Computed values

Compound	Method	Remark	Segregation energy relative to the same defect in bulk RuAl (negative = favourable) [eV]
diffusion of the interstitial C along the Σ9 (221)[1-10] symmetric tilt grain boundary in CsCl-type RuAl	r²SCAN	not checked against measurements	-0.97